| formula | system | functional | maximum site-projected spin moment [Bohr magnetons] |
|---|---|---|---|
| CrBr3 | sheet | HSEsol | 3.031 |